SnPdS [No. 29], neutral point defect Sn_i, 24-atom cell / r²SCAN / maximum host-atom displacement 1.216 Å